[r2SCAN meta-GGA] TaAl3 (I4/mmm), cleavage on the (101) plane, D022 structure, cut between atomic planes 0.87 Å apart, with Al outermost on both sides (remark: r2SCAN probably overstates the clean faces' magnetism): traction at a rigid opening displacement of 0.15 Å = 13.6 GPa, traction at a rigid opening displacement of 0.3 Å = 22.1 GPa, traction at a rigid opening displacement of 0.45 Å = 26.7 GPa, traction at a rigid opening displacement of 0.6 Å = 28.4 GPa, traction at a rigid opening displacement of 0.64 Å = 28.5 GPa, traction at a rigid opening displacement of 0.8 Å = 27.7 GPa
[r2SCAN meta-GGA] InP (P63mc), mode I cleavage on (10-10), hexagonal wurtzite, split between atomic layers originally 2.41 Å apart, In and P in both surface layers: traction at a rigid opening displacement of 1.4 Å = 7.37 GPa, traction at a rigid opening displacement of 1.9 Å = 3.67 GPa, traction at a rigid opening displacement of 2.6 Å = 1.25 GPa, traction at a rigid opening displacement of 3.6 Å = 0.31 GPa
[r2SCAN meta-GGA] Pd2Al3 (P-3m1), cleavage on the (10-10) plane, D513 structure, cut between atomic planes 1.22 Å apart, with Al outermost on one side and Pd and Al on the other: traction at a rigid opening displacement of 1.4 Å = 12.7 GPa, traction at a rigid opening displacement of 1.9 Å = 7.74 GPa, traction at a rigid opening displacement of 2.6 Å = 3.62 GPa, traction at a rigid opening displacement of 3.6 Å = 1.01 GPa
[r2SCAN meta-GGA] Cu (Fm-3m), cleavage along a (100) plane doped with Cd at Cu sites, Cd coverage 3.92 atoms nm⁻² or 1 per 4 primitive 1×1 cells, no net cell charge, cleavage through a 1.79 Å interlayer gap: traction at a rigid opening displacement of 2.2 Å = 4.06 GPa
[r2SCAN meta-GGA] TaIr3 (Pm-3m), mode I cleavage on (111), L1₂ structure, cleaved between planes 2.25 Å apart, both faces terminated by mixed Ir–Ta layers: traction at a rigid opening displacement of 0.15 Å = 26.7 GPa, traction at a rigid opening displacement of 0.3 Å = 39.9 GPa, traction at a rigid opening displacement of 0.45 Å = 44.6 GPa, traction at a rigid opening displacement of 0.51 Å = 44.9 GPa, traction at a rigid opening displacement of 0.6 Å = 44.2 GPa, traction at a rigid opening displacement of 0.8 Å = 39.4 GPa
[r2SCAN meta-GGA] BP (F-43m), mode I cleavage on (111), complementary B- and P-terminated surfaces, initial interplanar distance 1.96 Å at the cleavage plane: traction at a rigid opening displacement of 0.15 Å = 24.2 GPa, traction at a rigid opening displacement of 0.3 Å = 35.1 GPa, traction at a rigid opening displacement of 0.45 Å = 39.0 GPa, traction at a rigid opening displacement of 0.53 Å = 39.4 GPa, traction at a rigid opening displacement of 0.6 Å = 39.2 GPa, traction at a rigid opening displacement of 0.8 Å = 36.6 GPa
[r2SCAN meta-GGA] Ru (P63/mmc), cleavage along a (0001) plane doped with As at Ru sites, As coverage 3.95 atoms nm⁻² or 1 per 4 primitive 1×1 cells, no net cell charge, cleavage through a 2.13 Å interlayer gap (remark: r2SCAN probably overstates the clean faces' magnetism): traction at a rigid opening displacement of 0.25 Å = 27.1 GPa, traction at a rigid opening displacement of 0.45 Å = 31.8 GPa, traction at a rigid opening displacement of 0.65 Å = 30.1 GPa, traction at a rigid opening displacement of 0.9 Å = 25.9 GPa, traction at a rigid opening displacement of 1.4 Å = 16.1 GPa, traction at a rigid opening displacement of 2.2 Å = 5.85 GPa
[r2SCAN meta-GGA] NaCl (Fm-3m), mode I cleavage on (110), cleavage across an interplanar gap of 1.98 Å, exposing Na and Cl atoms on each side: traction at a rigid opening displacement of 0.64 Å = 4.83 GPa
[r2SCAN meta-GGA] MoSi2 (I4/mmm), cleavage through a sheet of F on Si sites in the (001) plane, C11b structure, 2.44 F per nm² or 1 per 4 primitive cells of the plane, neutral cell, cut between atomic planes 1.33 Å apart, with Si outermost on both sides: traction at a rigid opening displacement of 0.25 Å = 24.7 GPa, traction at a rigid opening displacement of 0.45 Å = 30.1 GPa, traction at a rigid opening displacement of 0.52 Å = 30.4 GPa, traction at a rigid opening displacement of 0.65 Å = 29.6 GPa, traction at a rigid opening displacement of 0.9 Å = 25.4 GPa, traction at a rigid opening displacement of 1.4 Å = 14.1 GPa
[r2SCAN meta-GGA] TaLiO3 (R3c), mode I cleavage on (01-12), structure type: LiNbO3, bulk layer spacing at the cut: 1.03 Å, terminations of the two faces: Li/O: traction at a rigid opening displacement of 1.4 Å = 11.9 GPa, traction at a rigid opening displacement of 1.9 Å = 6.61 GPa, traction at a rigid opening displacement of 2.6 Å = 3.02 GPa, traction at a rigid opening displacement of 3.6 Å = 0.76 GPa
[r2SCAN meta-GGA] ZrB2 (P6/mmm), mode I cleavage on (11-20), AlB2 structure, interlayer spacing of 1.58 Å at the cut, mixed Zr/B termination on both faces: traction at a rigid opening displacement of 1.4 Å = 22.2 GPa, traction at a rigid opening displacement of 1.9 Å = 11.1 GPa, traction at a rigid opening displacement of 2.6 Å = 4.68 GPa, traction at a rigid opening displacement of 3.6 Å = 1.21 GPa
[r2SCAN meta-GGA] Hf (P63/mmc), mode I cleavage on (11-20), cut across the 1.60 Å interlayer gap (remark: r2SCAN probably overstates the clean faces' magnetism): traction at a rigid opening displacement of 0.15 Å = 9.10 GPa, traction at a rigid opening displacement of 0.3 Å = 15.1 GPa, traction at a rigid opening displacement of 0.45 Å = 18.1 GPa, traction at a rigid opening displacement of 0.6 Å = 19.6 GPa, traction at a rigid opening displacement of 0.8 Å = 20.5 GPa, traction at a rigid opening displacement of 1.05 Å = 19.8 GPa
[r2SCAN meta-GGA] Os (P63/mmc), mode I cleavage on (10-10), cut across the 1.58 Å interlayer gap (remark: r2SCAN probably overstates the clean faces' magnetism): traction at a rigid opening displacement of 0.15 Å = 30.5 GPa, traction at a rigid opening displacement of 0.3 Å = 47.1 GPa, traction at a rigid opening displacement of 0.45 Å = 54.2 GPa, traction at a rigid opening displacement of 0.56 Å = 55.5 GPa, traction at a rigid opening displacement of 0.6 Å = 55.3 GPa, traction at a rigid opening displacement of 0.8 Å = 50.7 GPa
[r2SCAN meta-GGA] AlP (F-43m), mode I cleavage on (100), complementary Al- and P-terminated surfaces, initial interplanar distance 1.37 Å at the cleavage plane: traction at a rigid opening displacement of 1.05 Å = 31.4 GPa, traction at a rigid opening displacement of 1.4 Å = 23.1 GPa, traction at a rigid opening displacement of 1.9 Å = 11.0 GPa, traction at a rigid opening displacement of 2.6 Å = 3.67 GPa, traction at a rigid opening displacement of 3.6 Å = 1.28 GPa
[r2SCAN meta-GGA] BaTiO3 (P4mm), cleavage on the (101) plane, tetragonal perovskite structure, cut between atomic planes 0.05 Å apart, with O outermost on both sides (remark: in r2SCAN the structure is unstable, or nearly so, even before it's strained): traction at a rigid opening displacement of 0.15 Å = 12.4 GPa, traction at a rigid opening displacement of 0.3 Å = 19.6 GPa, traction at a rigid opening displacement of 0.45 Å = 23.0 GPa, traction at a rigid opening displacement of 0.6 Å = 23.9 GPa, traction at a rigid opening displacement of 0.8 Å = 22.9 GPa, traction at a rigid opening displacement of 1.05 Å = 19.9 GPa
[r2SCAN+rVV10] HfSe2 (P-3m1), mode I cleavage on (10-10), 1T, interplanar spacing at the cut 1.08 Å, Se outermost on both halves: traction at a rigid opening displacement of 0.15 Å = 7.47 GPa, traction at a rigid opening displacement of 0.3 Å = 11.6 GPa, traction at a rigid opening displacement of 0.45 Å = 13.5 GPa, traction at a rigid opening displacement of 0.56 Å = 13.8 GPa, traction at a rigid opening displacement of 0.6 Å = 13.8 GPa, traction at a rigid opening displacement of 0.8 Å = 12.7 GPa
[r2SCAN meta-GGA] Zr (P63/mmc), mode I cleavage on (11-20), cut across the 1.62 Å interlayer gap (remark: r2SCAN probably overstates the clean faces' magnetism): traction at a rigid opening displacement of 1.4 Å = 14.4 GPa, traction at a rigid opening displacement of 1.9 Å = 10.4 GPa, traction at a rigid opening displacement of 2.6 Å = 6.04 GPa, traction at a rigid opening displacement of 3.6 Å = 2.35 GPa
[r2SCAN meta-GGA] Ir (Fm-3m), cleavage along a (111) plane doped with Li at Ir sites, Li coverage 3.91 atoms nm⁻² or 1 per 4 primitive 1×1 cells, no net cell charge, cleavage through a 2.22 Å interlayer gap: traction at a rigid opening displacement of 0.25 Å = 34.5 GPa, traction at a rigid opening displacement of 0.45 Å = 40.7 GPa, traction at a rigid opening displacement of 0.65 Å = 38.4 GPa, traction at a rigid opening displacement of 0.9 Å = 31.2 GPa, traction at a rigid opening displacement of 1.4 Å = 16.4 GPa, traction at a rigid opening displacement of 2.2 Å = 4.90 GPa
[r2SCAN meta-GGA] TiC (Fm-3m), mode I cleavage on (210), cleavage across an interplanar gap of 0.97 Å, exposing Ti and C atoms on each side: traction at a rigid opening displacement of 0.15 Å = 25.2 GPa, traction at a rigid opening displacement of 0.3 Å = 38.1 GPa, traction at a rigid opening displacement of 0.45 Å = 43.4 GPa, traction at a rigid opening displacement of 0.55 Å = 44.2 GPa, traction at a rigid opening displacement of 0.6 Å = 44.1 GPa, traction at a rigid opening displacement of 0.8 Å = 40.9 GPa